Computed values

We ran r2SCAN+rVV10 on a metal-ferroelectric-metal stack of (001)-oriented P4mm KNbO3 and Al(001) electrodes at zero bias (16 cation planes thick, ending in NbO2 below and KO above, fcc Al strained to fit the film, abrupt single-domain model, polarized away from the top interface, at the interface that the polarization points toward) (remark: not checked against measurements; an electrode reconstructed) and found that its 2D density of O(film)···Al(electrode) close contacts is 12.7 per nm², its closest O(film)···Al(electrode) contact is 1.99 Å, its mean interfacial bond length between film O and electrode Al is 1.99 Å, its 2D density of Nb(film)···Al(electrode) close contacts is 25.4 per nm², its closest Nb(film)···Al(electrode) contact is 2.85 Å and its mean interfacial bond length between film Nb and electrode Al is 2.85 Å.